Relaxed structures from a DFT study of the reaction Si-H* + SiH2(NHtBu)2 → Si-SiH2(NHtBu)* + tBuNH2 (ligand exchange on a hydrogen-ended surface) on Si(100)-(2×1), with one H on each dimer atom

They can include metastable forms, forms that only their symmetry keeps from distorting, and reference structures, such as a clean host or a free molecule. Many lattices were held, and may come from another functional. Learned potentials proposed many of the starting structures, and made any amorphous part.

A slab (8 C, 46 H, 2 N and 57 Si atoms), relaxed in r2SCAN+rVV10 with the first 32 atoms held:
113
Lattice="10.8715 0 0 0 10.8715 0 0 0 30" pbc="T T F"
H 0.806 0.806 6.005
H 6.239 0.804 6
H 1.912 1.912 6.005
H 7.35 1.914 6
H 3.524 3.524 6.005
H 8.957 3.522 6
H 4.63 4.63 6.005
H 10.068 4.632 6
H 0.804 6.239 6
H 6.242 6.242 6.005
H 7.348 7.348 6.005
H 1.914 7.35 6
H 3.522 8.957 6
H 8.959 8.959 6.005
H 4.632 10.068 6
H 10.066 10.066 6.005
Si 0 0 6.928
Si 5.436 0 6.928
Si 2.718 2.718 6.928
Si 8.154 2.718 6.928
Si 0 5.436 6.928
Si 5.436 5.436 6.928
Si 2.718 8.154 6.928
Si 8.154 8.154 6.928
Si 4.077 1.359 8.287
Si 9.513 1.359 8.287
Si 1.359 4.077 8.287
Si 6.795 4.077 8.287
Si 4.077 6.795 8.287
Si 9.513 6.795 8.287
Si 1.359 9.513 8.287
Si 6.795 9.513 8.287
Si 8.132 0.023 9.643
Si 5.463 2.692 9.641
Si 10.846 2.741 9.641
Si 8.176 5.41 9.645
Si 2.693 5.463 9.639
Si 0.018 8.136 9.642
Si 5.413 8.175 9.643
Si 2.746 10.846 9.643
Si 1.354 1.353 10.908
Si 4.082 4.083 10.904
Si 6.798 6.799 10.918
Si 9.509 9.513 10.923
Si 6.798 1.359 11.086
Si 9.505 4.067 11.087
Si 1.356 6.801 11.077
Si 4.085 9.514 11.087
Si 10.865 0.007 12.235
Si 2.715 2.724 12.2
Si 5.439 5.435 12.229
Si 8.138 8.168 12.24
Si 8.162 2.697 12.503
Si 10.856 5.447 12.467
Si 2.713 8.16 12.479
Si 5.462 10.858 12.493
Si 4.004 1.442 13.682
Si 1.427 4.011 13.684
Si 6.719 4.149 13.729
Si 4.153 6.728 13.711
Si 9.431 6.885 13.714
Si 1.262 9.578 13.722
Si 9.539 1.2 13.753
Si 6.928 9.471 13.77
Si 2.22 0.512 14.891
Si 0.495 2.204 14.865
Si 4.893 3.239 14.91
Si 3.204 4.941 14.912
Si 7.639 5.956 14.929
Si 5.94 7.667 14.927
Si 10.309 8.698 14.934
Si 8.6 10.403 15.175
H 2.646 0.17 16.286
H 0.174 2.645 16.277
H 5.194 2.868 16.326
H 2.824 5.297 16.316
H 8.017 5.585 16.332
H 5.551 8.006 16.333
H 10.764 8.213 16.281
H 9.029 0.436 17.073
H 7.04 1.595 17.069
H 8.012 3.071 17.182
H 0.674 10.452 17.344
H 10.021 1.73 17.423
C 7.48 2.311 17.766
N 9.515 0.983 17.923
H 1.84 1.702 17.867
H 6.674 2.812 18.308
Si 10.731 10.639 18.554
C 8.41 1.611 18.748
H 3.141 10.581 18.757
H 7.316 10.611 18.775
C 1.912 2.154 18.861
H 2.825 2.755 18.865
H 9.932 9.463 18.933
H 1.062 2.827 19.008
H 9.53 3.415 19.183
C 7.669 0.499 19.478
C 3.191 0.193 19.736
C 9.012 2.616 19.722
H 4.117 0.775 19.78
N 0.73 0.286 19.918
H 6.802 0.924 19.989
C 1.971 1.093 19.956
H 8.298 0.016 20.232
H 8.207 3.076 20.302
H 9.715 2.139 20.408
H 3.238 10.285 20.503
H 0.598 10.617 20.763
C 2.055 1.765 21.325
H 2.968 2.361 21.405
H 1.197 2.424 21.486
H 2.071 1.017 22.125

A slab (8 C, 46 H, 2 N and 57 Si atoms), relaxed in r2SCAN+rVV10 with the first 32 atoms held:
113
Lattice="10.8715 0 0 0 10.8715 0 0 0 30" pbc="T T F"
H 0.806 0.806 6.005
H 6.239 0.804 6
H 1.912 1.912 6.005
H 7.35 1.914 6
H 3.524 3.524 6.005
H 8.957 3.522 6
H 4.63 4.63 6.005
H 10.068 4.632 6
H 0.804 6.239 6
H 6.242 6.242 6.005
H 7.348 7.348 6.005
H 1.914 7.35 6
H 3.522 8.957 6
H 8.959 8.959 6.005
H 4.632 10.068 6
H 10.066 10.066 6.005
Si 0 0 6.928
Si 5.436 0 6.928
Si 2.718 2.718 6.928
Si 8.154 2.718 6.928
Si 0 5.436 6.928
Si 5.436 5.436 6.928
Si 2.718 8.154 6.928
Si 8.154 8.154 6.928
Si 4.077 1.359 8.287
Si 9.513 1.359 8.287
Si 1.359 4.077 8.287
Si 6.795 4.077 8.287
Si 4.077 6.795 8.287
Si 9.513 6.795 8.287
Si 1.359 9.513 8.287
Si 6.795 9.513 8.287
Si 8.13 0.025 9.64
Si 5.463 2.689 9.64
Si 10.85 2.741 9.644
Si 8.177 5.41 9.643
Si 2.695 5.46 9.639
Si 0.019 8.135 9.64
Si 5.412 8.175 9.645
Si 2.745 10.848 9.644
Si 1.357 1.353 10.917
Si 4.078 4.071 10.906
Si 6.802 6.798 10.916
Si 9.511 9.52 10.915
Si 6.795 1.356 11.084
Si 9.51 4.073 11.086
Si 1.36 6.801 11.073
Si 4.081 9.515 11.089
Si 10.861 0.009 12.236
Si 2.717 2.719 12.223
Si 5.438 5.428 12.216
Si 8.142 8.178 12.231
Si 8.17 2.691 12.488
Si 10.867 5.452 12.47
Si 2.704 8.164 12.481
Si 5.459 10.855 12.496
Si 3.999 1.421 13.71
Si 1.424 4.007 13.703
Si 6.734 4.144 13.706
Si 4.155 6.725 13.694
Si 9.454 6.916 13.702
Si 1.25 9.583 13.731
Si 9.546 1.215 13.752
Si 6.94 9.483 13.765
Si 2.19 0.514 14.916
Si 0.488 2.21 14.897
Si 4.901 3.249 14.887
Si 3.209 4.951 14.913
Si 7.662 5.962 14.872
Si 5.955 7.647 14.891
Si 10.294 8.731 14.967
Si 8.588 10.449 15.187
H 2.544 0.164 16.329
H 0.193 2.595 16.314
H 5.216 2.905 16.323
H 2.865 5.31 16.325
H 8.058 5.61 16.269
H 5.569 7.891 16.316
H 10.755 8.25 16.311
H 7.62 0.735 16.829
H 8.65 3.283 16.838
H 6.079 9.9 16.948
H 6.454 1.933 17.042
H 4.789 0.236 17.075
N 7.144 1.39 17.583
C 5.485 10.489 17.649
H 6.726 4.654 17.662
Si 8.533 2.488 18.073
H 9.645 1.56 18.331
H 9.005 5.736 18.288
H 4.896 9.804 18.265
C 6.383 0.475 18.528
H 8.044 9.956 18.57
C 6.438 4.82 18.704
H 6.002 5.821 18.749
H 4.817 1.916 18.931
H 5.664 4.098 18.976
C 8.653 5.823 19.319
C 7.399 10.492 19.273
H 8.207 6.814 19.439
C 5.541 1.309 19.483
N 8.27 3.391 19.487
C 7.638 4.723 19.642
H 8.025 0.223 19.937
H 6.869 9.759 19.886
H 9.519 5.753 19.984
H 4.979 0.635 20.136
H 6.159 1.963 20.1
H 8.89 3.174 20.257
C 7.174 4.858 21.091
H 6.449 4.079 21.342
H 6.704 5.832 21.252
H 8.022 4.778 21.78

A slab (8 C, 46 H, 2 N and 57 Si atoms), relaxed in r2SCAN+rVV10 with the first 32 atoms held:
113
Lattice="10.8715 0 0 0 10.8715 0 0 0 30" pbc="T T F"
H 0.806 0.806 6.005
H 6.239 0.804 6
H 1.912 1.912 6.005
H 7.35 1.914 6
H 3.524 3.524 6.005
H 8.957 3.522 6
H 4.63 4.63 6.005
H 10.068 4.632 6
H 0.804 6.239 6
H 6.242 6.242 6.005
H 7.348 7.348 6.005
H 1.914 7.35 6
H 3.522 8.957 6
H 8.959 8.959 6.005
H 4.632 10.068 6
H 10.066 10.066 6.005
Si 0 0 6.928
Si 5.436 0 6.928
Si 2.718 2.718 6.928
Si 8.154 2.718 6.928
Si 0 5.436 6.928
Si 5.436 5.436 6.928
Si 2.718 8.154 6.928
Si 8.154 8.154 6.928
Si 4.077 1.359 8.287
Si 9.513 1.359 8.287
Si 1.359 4.077 8.287
Si 6.795 4.077 8.287
Si 4.077 6.795 8.287
Si 9.513 6.795 8.287
Si 1.359 9.513 8.287
Si 6.795 9.513 8.287
Si 8.132 0.023 9.641
Si 5.463 2.691 9.638
Si 10.845 2.742 9.643
Si 8.175 5.415 9.644
Si 2.695 5.459 9.639
Si 0.019 8.132 9.639
Si 5.416 8.173 9.645
Si 2.743 10.849 9.642
Si 1.353 1.354 10.913
Si 4.081 4.075 10.905
Si 6.802 6.799 10.928
Si 9.511 9.514 10.915
Si 6.801 1.363 11.081
Si 9.506 4.076 11.085
Si 1.354 6.794 11.073
Si 4.083 9.515 11.081
Si 10.862 0.002 12.232
Si 2.714 2.723 12.211
Si 5.442 5.422 12.227
Si 8.156 8.17 12.247
Si 8.158 2.712 12.496
Si 10.862 5.443 12.476
Si 2.708 8.159 12.465
Si 5.454 10.87 12.48
Si 9.572 1.255 13.735
Si 4.004 1.436 13.69
Si 1.428 4.004 13.701
Si 6.716 4.142 13.742
Si 4.14 6.717 13.686
Si 9.445 6.888 13.731
Si 1.267 9.575 13.714
Si 6.918 9.485 13.752
Si 2.217 0.499 14.891
Si 0.521 2.193 14.898
Si 4.892 3.23 14.926
Si 3.208 4.94 14.915
Si 7.645 5.955 14.927
Si 5.941 7.647 14.869
Si 10.347 8.685 14.962
Si 8.66 10.416 15.087
H 2.595 0.147 16.296
H 0.224 2.522 16.316
H 5.176 2.85 16.34
H 2.834 5.315 16.313
H 7.987 5.635 16.345
H 5.524 7.956 16.276
H 10.786 8.262 16.329
H 7.135 1.457 16.516
H 5.916 9.765 16.841
H 9.472 3.705 17.155
H 5.392 0.363 17.297
Si 7.886 0.374 17.281
H 7.012 3.472 17.4
N 6.02 10.476 17.573
H 3.909 8.788 17.86
H 8.435 10.023 17.995
C 9.575 3.699 18.242
H 6.282 7.905 18.379
H 3.441 10.403 18.42
N 8.599 1.426 18.458
H 10.567 3.309 18.488
C 7.12 3.412 18.483
H 9.511 4.733 18.597
C 4.036 9.518 18.665
H 6.304 2.799 18.876
C 8.479 2.836 18.871
H 7.018 4.422 18.891
C 5.506 9.878 18.864
H 9.26 0.934 19.048
C 6.313 8.628 19.199
H 7.356 8.87 19.401
H 3.632 9.082 19.583
H 5.053 0.942 19.735
C 5.654 0.055 19.957
H 6.697 0.362 20.061
H 5.879 8.153 20.083
C 8.622 2.876 20.395
H 9.583 2.45 20.704
H 8.579 3.905 20.762
H 7.823 2.304 20.876
H 5.308 10.516 20.909

A slab (8 C, 46 H, 2 N and 57 Si atoms), relaxed in r2SCAN+rVV10 with the first 32 atoms held:
113
Lattice="10.8715 0 0 0 10.8715 0 0 0 30" pbc="T T F"
H 0.806 0.806 6.005
H 6.239 0.804 6
H 1.912 1.912 6.005
H 7.35 1.914 6
H 3.524 3.524 6.005
H 8.957 3.522 6
H 4.63 4.63 6.005
H 10.068 4.632 6
H 0.804 6.239 6
H 6.242 6.242 6.005
H 7.348 7.348 6.005
H 1.914 7.35 6
H 3.522 8.957 6
H 8.959 8.959 6.005
H 4.632 10.068 6
H 10.066 10.066 6.005
Si 0 0 6.928
Si 5.436 0 6.928
Si 2.718 2.718 6.928
Si 8.154 2.718 6.928
Si 0 5.436 6.928
Si 5.436 5.436 6.928
Si 2.718 8.154 6.928
Si 8.154 8.154 6.928
Si 4.077 1.359 8.287
Si 9.513 1.359 8.287
Si 1.359 4.077 8.287
Si 6.795 4.077 8.287
Si 4.077 6.795 8.287
Si 9.513 6.795 8.287
Si 1.359 9.513 8.287
Si 6.795 9.513 8.287
Si 8.13 0.024 9.641
Si 5.459 2.695 9.643
Si 10.848 2.741 9.641
Si 8.177 5.413 9.642
Si 2.696 5.458 9.642
Si 0.024 8.13 9.642
Si 5.413 8.176 9.642
Si 2.742 10.847 9.642
Si 1.358 1.358 10.911
Si 4.077 4.076 10.917
Si 6.794 6.794 10.915
Si 9.511 9.513 10.912
Si 6.795 1.359 11.083
Si 9.512 4.076 11.081
Si 1.363 6.795 11.082
Si 4.077 9.509 11.083
Si 2.714 2.715 12.226
Si 5.438 5.434 12.232
Si 8.152 8.157 12.226
Si 0.002 10.87 12.225
Si 8.154 2.718 12.483
Si 0.003 5.434 12.478
Si 2.721 8.151 12.488
Si 5.435 10.869 12.481
Si 9.594 1.283 13.717
Si 3.997 1.432 13.713
Si 1.435 3.997 13.72
Si 6.718 4.151 13.725
Si 4.157 6.713 13.729
Si 9.439 6.873 13.709
Si 6.868 9.433 13.723
Si 1.282 9.589 13.72
Si 2.21 0.506 14.938
Si 0.507 2.209 14.943
Si 4.927 3.213 14.934
Si 3.225 4.92 14.941
Si 7.658 5.943 14.931
Si 5.95 7.641 14.947
Si 10.365 8.658 14.936
Si 8.666 10.363 14.926
H 2.587 0.122 16.331
H 0.126 2.583 16.337
H 5.305 2.804 16.316
H 2.834 5.294 16.332
H 8.073 5.568 16.312
H 5.578 8.022 16.343
H 10.735 8.282 16.333
H 8.297 10.747 16.322
H 5.758 10.795 17.211
H 7.29 1.692 17.481
H 6.183 4.768 17.508
H 4.558 1.006 17.943
H 8.687 3.716 17.915
H 4.803 5.767 17.987
C 5.309 0.241 18.16
C 5.479 4.976 18.321
N 7.043 1.92 18.436
H 4.9 4.066 18.501
H 7.746 6.52 18.503
H 7.841 10.155 18.539
H 4.807 10.244 18.599
H 6.337 7.504 18.941
C 6.377 0.791 19.105
Si 7.99 3.179 19.118
C 7.001 6.703 19.282
C 7.384 10.558 19.448
C 6.216 5.42 19.58
N 7.126 4.353 20.02
H 6.897 9.732 19.976
H 8.181 0.08 20.085
H 8.993 2.716 20.119
H 5.007 2.09 20.177
H 7.524 7.052 20.178
C 5.715 1.286 20.39
H 4.51 6.481 20.413
C 5.203 5.683 20.695
H 5.182 0.463 20.875
H 7.521 4.551 20.93
H 4.627 4.779 20.909
H 6.456 1.671 21.096
H 5.711 5.99 21.615

A slab (8 C, 46 H, 2 N and 57 Si atoms), relaxed in r2SCAN+rVV10 with the first 32 atoms held:
113
Lattice="10.8715 0 0 0 10.8715 0 0 0 30" pbc="T T F"
H 0.806 0.806 6.005
H 6.239 0.804 6
H 1.912 1.912 6.005
H 7.35 1.914 6
H 3.524 3.524 6.005
H 8.957 3.522 6
H 4.63 4.63 6.005
H 10.068 4.632 6
H 0.804 6.239 6
H 6.242 6.242 6.005
H 7.348 7.348 6.005
H 1.914 7.35 6
H 3.522 8.957 6
H 8.959 8.959 6.005
H 4.632 10.068 6
H 10.066 10.066 6.005
Si 0 0 6.928
Si 5.436 0 6.928
Si 2.718 2.718 6.928
Si 8.154 2.718 6.928
Si 0 5.436 6.928
Si 5.436 5.436 6.928
Si 2.718 8.154 6.928
Si 8.154 8.154 6.928
Si 4.077 1.359 8.287
Si 9.513 1.359 8.287
Si 1.359 4.077 8.287
Si 6.795 4.077 8.287
Si 4.077 6.795 8.287
Si 9.513 6.795 8.287
Si 1.359 9.513 8.287
Si 6.795 9.513 8.287
Si 8.13 0.023 9.642
Si 5.461 2.694 9.64
Si 10.848 2.741 9.642
Si 8.177 5.412 9.642
Si 2.695 5.458 9.642
Si 0.023 8.13 9.64
Si 5.414 8.176 9.643
Si 2.742 10.848 9.642
Si 1.359 1.359 10.914
Si 4.081 4.076 10.912
Si 6.797 6.795 10.917
Si 9.51 9.51 10.913
Si 6.795 1.359 11.083
Si 9.51 4.076 11.083
Si 1.359 6.796 11.08
Si 4.078 9.512 11.083
Si 2.722 2.718 12.224
Si 5.439 5.433 12.229
Si 8.154 8.153 12.233
Si 10.869 10.868 12.224
Si 5.438 0 12.484
Si 8.151 2.718 12.486
Si 10.869 5.439 12.479
Si 2.718 8.153 12.481
Si 9.587 1.277 13.717
Si 3.999 1.436 13.719
Si 1.441 4.006 13.708
Si 6.715 4.152 13.729
Si 4.156 6.717 13.717
Si 9.436 6.871 13.725
Si 6.874 9.437 13.726
Si 1.279 9.587 13.716
Si 2.21 0.502 14.933
Si 0.514 2.213 14.911
Si 4.921 3.226 14.942
Si 3.223 4.933 14.938
Si 7.645 5.944 14.943
Si 5.942 7.646 14.939
Si 10.368 8.66 14.944
Si 8.665 10.362 14.947
H 2.584 0.115 16.324
H 0.132 2.62 16.292
H 5.288 2.842 16.336
H 2.84 5.321 16.327
H 8.02 5.572 16.339
H 5.562 8.02 16.334
H 10.75 8.283 16.336
H 8.294 10.74 16.343
H 8.059 2.742 16.987
H 9.949 1.522 17.653
H 2.133 1.914 17.844
H 9.947 4.232 17.846
C 7.716 2.632 18.025
H 7.201 1.671 18.113
H 3.219 3.292 18.05
H 7 3.436 18.221
H 1.474 3.495 18.304
C 2.316 2.813 18.441
H 0.736 10.753 18.639
N 9.833 1.626 18.652
C 9.572 4.079 18.864
C 8.898 2.706 18.99
H 8.868 4.887 19.09
H 3.553 0.608 19.48
Si 0.135 0.834 19.616
H 10.416 4.149 19.556
H 4.633 2.003 19.68
C 2.511 2.462 19.913
C 3.719 1.526 20.05
N 1.299 1.806 20.427
C 8.409 2.513 20.423
H 3.659 4.252 20.371
H 7.925 1.539 20.539
H 1.907 4.423 20.611
H 10.381 0.102 20.745
H 7.692 3.295 20.687
C 2.755 3.741 20.714
H 3.879 1.253 21.098
H 9.242 2.571 21.131
H 1.362 1.641 21.424
H 2.879 3.511 21.777

A slab (8 C, 46 H, 2 N and 57 Si atoms), relaxed in r2SCAN+rVV10 with the first 32 atoms held:
113
Lattice="10.8715 0 0 0 10.8715 0 0 0 30" pbc="T T F"
H 0.806 0.806 6.005
H 6.239 0.804 6
H 1.912 1.912 6.005
H 7.35 1.914 6
H 3.524 3.524 6.005
H 8.957 3.522 6
H 4.63 4.63 6.005
H 10.068 4.632 6
H 0.804 6.239 6
H 6.242 6.242 6.005
H 7.348 7.348 6.005
H 1.914 7.35 6
H 3.522 8.957 6
H 8.959 8.959 6.005
H 4.632 10.068 6
H 10.066 10.066 6.005
Si 0 0 6.928
Si 5.436 0 6.928
Si 2.718 2.718 6.928
Si 8.154 2.718 6.928
Si 0 5.436 6.928
Si 5.436 5.436 6.928
Si 2.718 8.154 6.928
Si 8.154 8.154 6.928
Si 4.077 1.359 8.287
Si 9.513 1.359 8.287
Si 1.359 4.077 8.287
Si 6.795 4.077 8.287
Si 4.077 6.795 8.287
Si 9.513 6.795 8.287
Si 1.359 9.513 8.287
Si 6.795 9.513 8.287
Si 8.13 0.023 9.642
Si 5.46 2.694 9.644
Si 10.848 2.741 9.641
Si 8.177 5.411 9.641
Si 2.695 5.458 9.642
Si 0.023 8.131 9.643
Si 5.413 8.178 9.641
Si 2.741 10.849 9.642
Si 1.358 1.359 10.914
Si 4.076 4.075 10.916
Si 6.796 6.796 10.912
Si 9.51 9.512 10.917
Si 6.797 1.359 11.085
Si 9.51 4.073 11.081
Si 1.359 6.793 11.081
Si 4.08 9.515 11.08
Si 10.868 0.003 12.229
Si 2.717 2.715 12.229
Si 5.437 5.439 12.225
Si 8.151 8.153 12.23
Si 5.44 -0.001 12.485
Si 8.156 2.715 12.49
Si 10.867 5.432 12.478
Si 2.721 8.155 12.476
Si 9.59 1.277 13.736
Si 4.002 1.435 13.721
Si 1.43 3.997 13.718
Si 6.718 4.158 13.719
Si 4.155 6.723 13.716
Si 9.435 6.867 13.717
Si 6.872 9.434 13.727
Si 1.284 9.588 13.71
Si 2.216 0.498 14.933
Si 0.515 2.206 14.947
Si 4.915 3.243 14.92
Si 3.215 4.939 14.926
Si 7.644 5.945 14.94
Si 5.94 7.647 14.944
Si 10.375 8.652 14.929
Si 8.669 10.346 14.942
H 2.6 0.103 16.32
H 0.153 2.585 16.346
H 5.272 2.903 16.323
H 2.846 5.307 16.326
H 8.022 5.566 16.333
H 5.559 8.021 16.338
H 10.76 8.272 16.322
H 8.305 10.686 16.346
H 5.811 0.402 16.726
H 7.932 2.079 16.953
H 3.955 1.763 17.688
C 7.809 2.611 17.902
H 6.798 3.027 17.939
H 8.517 3.445 17.919
H 9.676 0.609 18.112
Si 5.669 0.285 18.205
H 1.723 0.696 18.54
N 4.377 1.374 18.522
H 5.36 9.748 18.581
H 2.373 3.115 18.852
N 7.143 0.544 19.035
C 9.5 1.163 19.038
C 8.064 1.688 19.089
H 10.221 1.984 19.094
H 2.673 10.282 19.305
C 2.29 0.427 19.437
C 3.445 1.41 19.659
H 7.396 10.694 19.697
C 2.891 2.83 19.775
H 9.693 0.49 19.88
H 3.7 3.546 19.947
H 1.597 0.43 20.286
C 7.858 2.475 20.388
H 6.845 2.883 20.426
H 8.568 3.306 20.462
H 2.173 2.906 20.598
H 4.594 0.024 20.88
C 4.189 1.039 20.939
H 5.017 1.726 21.124
H 8.001 1.827 21.258
H 3.506 1.075 21.791

A slab (8 C, 46 H, 2 N and 57 Si atoms), relaxed in r2SCAN+rVV10 with the first 32 atoms held:
113
Lattice="10.8715 0 0 0 10.8715 0 0 0 30" pbc="T T F"
H 0.806 0.806 6.006
H 6.239 0.804 6
H 1.912 1.912 6.006
H 7.35 1.914 6
H 3.524 3.524 6.006
H 8.957 3.522 6
H 4.63 4.63 6.006
H 10.068 4.632 6
H 0.804 6.239 6
H 6.242 6.242 6.006
H 7.348 7.348 6.006
H 1.914 7.35 6
H 3.522 8.957 6
H 8.959 8.959 6.006
H 4.632 10.068 6
H 10.066 10.066 6.006
Si 0 0 6.928
Si 5.436 0 6.928
Si 2.718 2.718 6.928
Si 8.154 2.718 6.928
Si 0 5.436 6.928
Si 5.436 5.436 6.928
Si 2.718 8.154 6.928
Si 8.154 8.154 6.928
Si 4.077 1.359 8.287
Si 9.513 1.359 8.287
Si 1.359 4.077 8.287
Si 6.795 4.077 8.287
Si 4.077 6.795 8.287
Si 9.513 6.795 8.287
Si 1.359 9.513 8.287
Si 6.795 9.513 8.287
Si 8.131 0.023 9.643
Si 5.46 2.694 9.644
Si 10.848 2.741 9.642
Si 8.177 5.411 9.642
Si 2.696 5.458 9.643
Si 0.023 8.131 9.643
Si 5.414 8.178 9.641
Si 2.741 10.849 9.642
Si 1.357 1.358 10.916
Si 4.077 4.076 10.917
Si 6.796 6.795 10.912
Si 9.511 9.512 10.918
Si 6.797 1.359 11.086
Si 9.51 4.072 11.082
Si 1.359 6.794 11.082
Si 4.081 9.516 11.081
Si 10.869 0.002 12.233
Si 2.718 2.715 12.23
Si 5.439 5.437 12.227
Si 8.152 8.152 12.231
Si 5.44 0 12.487
Si 8.155 2.715 12.493
Si 10.868 5.431 12.477
Si 2.722 8.156 12.476
Si 9.589 1.276 13.739
Si 4.002 1.435 13.724
Si 1.43 3.997 13.716
Si 6.719 4.158 13.724
Si 4.156 6.725 13.715
Si 9.436 6.865 13.718
Si 6.874 9.433 13.727
Si 1.287 9.587 13.713
Si 2.215 0.5 14.937
Si 0.515 2.207 14.947
Si 4.912 3.245 14.922
Si 3.213 4.942 14.924
Si 7.644 5.947 14.943
Si 5.94 7.648 14.945
Si 10.378 8.648 14.929
Si 8.673 10.341 14.944
H 2.599 0.11 16.327
H 0.155 2.59 16.345
H 5.263 2.909 16.328
H 2.843 5.31 16.324
H 8.023 5.574 16.338
H 5.559 8.021 16.338
H 10.757 8.273 16.324
H 8.317 10.671 16.352
H 5.87 0.432 16.683
H 8.078 2.059 16.852
H 4.052 1.771 17.746
C 7.919 2.598 17.792
H 6.894 2.981 17.803
H 8.598 3.455 17.814
H 9.838 0.654 18.066
Si 5.781 0.275 18.161
H 5.5 9.726 18.508
H 1.825 0.801 18.613
N 4.495 1.345 18.551
N 7.288 0.527 18.936
C 9.625 1.212 18.983
C 8.175 1.697 18.997
H 10.321 2.054 19.048
H 2.607 3.17 19.057
H 2.715 10.302 19.295
C 2.393 0.459 19.483
H 7.57 10.673 19.581
C 3.607 1.365 19.722
H 9.82 0.552 19.836
C 3.135 2.802 19.943
H 3.986 3.462 20.129
H 1.72 0.46 20.347
C 7.918 2.497 20.28
H 6.893 2.879 20.284
H 8.604 3.347 20.359
H 2.448 2.865 20.793
H 4.717 10.717 20.814
C 4.373 0.876 20.949
H 5.243 1.505 21.144
H 8.053 1.866 21.164
H 3.722 0.897 21.828

A slab (4 C, 35 H, 1 N and 57 Si atoms), relaxed in r2SCAN+rVV10 with the first 32 atoms held:
97
Lattice="10.8715 0 0 0 10.8715 0 0 0 30" pbc="T T F"
H 0.806 0.806 6.005
H 6.239 0.804 6
H 1.912 1.912 6.005
H 7.35 1.914 6
H 3.524 3.524 6.005
H 8.957 3.522 6
H 4.63 4.63 6.005
H 10.068 4.632 6
H 0.804 6.239 6
H 6.242 6.242 6.005
H 7.348 7.348 6.005
H 1.914 7.35 6
H 3.522 8.957 6
H 8.959 8.959 6.005
H 4.632 10.068 6
H 10.066 10.066 6.005
Si 0 0 6.928
Si 5.436 0 6.928
Si 2.718 2.718 6.928
Si 8.154 2.718 6.928
Si 0 5.436 6.928
Si 5.436 5.436 6.928
Si 2.718 8.154 6.928
Si 8.154 8.154 6.928
Si 4.077 1.359 8.287
Si 9.513 1.359 8.287
Si 1.359 4.077 8.287
Si 6.795 4.077 8.287
Si 4.077 6.795 8.287
Si 9.513 6.795 8.287
Si 1.359 9.513 8.287
Si 6.795 9.513 8.287
Si 8.131 0.023 9.642
Si 5.461 2.694 9.641
Si 10.849 2.741 9.643
Si 8.178 5.409 9.639
Si 2.695 5.459 9.642
Si 0.024 8.132 9.642
Si 5.412 8.176 9.642
Si 2.74 10.848 9.642
Si 1.358 1.358 10.917
Si 4.079 4.076 10.913
Si 6.794 6.788 10.909
Si 9.513 9.513 10.915
Si 6.796 1.36 11.082
Si 9.512 4.076 11.083
Si 1.36 6.798 11.082
Si 4.074 9.512 11.082
Si 10.868 0.003 12.235
Si 2.725 2.714 12.225
Si 5.436 5.435 12.229
Si 8.156 8.143 12.217
Si 8.152 2.719 12.486
Si 0 5.439 12.478
Si 2.715 8.156 12.487
Si 5.437 10.869 12.479
Si 9.581 1.28 13.73
Si 4.005 1.433 13.722
Si 1.443 4.004 13.707
Si 6.717 4.154 13.725
Si 4.156 6.719 13.722
Si 9.437 6.875 13.72
Si 6.88 9.429 13.698
Si 1.275 9.591 13.727
Si 2.214 0.507 14.939
Si 0.52 2.216 14.923
Si 4.928 3.224 14.939
Si 3.227 4.928 14.936
Si 7.646 5.947 14.936
Si 5.946 7.653 14.934
Si 10.349 8.673 14.942
Si 8.635 10.368 14.955
H 2.583 0.138 16.337
H 0.181 2.623 16.319
H 5.297 2.848 16.334
H 2.844 5.302 16.33
H 8.028 5.575 16.332
H 5.572 8.033 16.329
H 10.725 8.291 16.335
H 6.334 0.235 16.952
H 9.113 1.963 16.963
Si 7.813 0.023 17.084
N 8.696 1.374 17.673
H 7.39 3.742 17.977
H 7.965 9.712 17.975
H 9.894 3.663 18.396
H 6.347 2.457 18.605
C 7.253 3.037 18.804
C 8.47 2.116 18.929
C 9.719 2.949 19.208
H 10.598 2.306 19.295
H 7.098 3.613 19.722
H 7.35 0.514 19.888
C 8.248 1.116 20.06
H 9.605 3.519 20.134
H 9.102 0.44 20.152
H 8.113 1.642 21.009
